DFT results

When the point defect Ti_Hf in TaHf₂VC₄ in R3̄m (1-in-8 replacement) is calculated with optB88-vdW, the density of states N(E) averaged over approximately E_F ± 0.4 eV is 0.342 states/eV per atom.